Simulation summary

When Rh at the Si position in 4H-silicon carbide [No. 186] (4H polytype, hexagonal (h) Si site, charge +1, no free-carrier scattering, 1e20 defects/cm³, averaged over directions) is calculated with PBEsol (partly with r2SCAN force constants) + T-matrix and Boltzmann transport (remark: the same calculation in r2SCAN missed its lab check on dopants that give free carriers; the defect's scattering is probably a little low; from a small supercell, whose images affect the defect strongly), the lattice thermal conductivity at 300 K with defect scattering from force-constant changes only is 294 W/(m·K).